Computed values

Calculations on O vacancy in low-density a-InGaZnO4 (density 5.24 g/cm³) with DFT (r2SCAN) (remark: a learned potential made the glass; not checked against measurements; the RPA puts such levels lower in energy) yield a standard deviation across samples of the thermodynamic (+2/0) transition level, each charge state at its most stable site of 0.14 eV.